With rSCAN, we obtain for SnPtS2Te2 [P2/m] (on the lattice of TiPtS2Te2) an electronic density of states near the Fermi level (within about 0.2 eV) of 0.255 states/eV per atom.
Calculations on SnIrF6 [R-3, #148] with DFT (LDA) yield an electronic density of states near the Fermi level (within about 0.2 eV) of 0.584 states/eV per atom.